Calculations on Si: silicon with 2 C and 1 F added, structure cf98ac with PBEsol yield an energy from the start of -0.15 eV.